Calculated properties

We ran GFN1-xTB (tight binding) on trigonal Al3P2As (P3m1, No. 156) and found that its bulk modulus B is 69 GPa.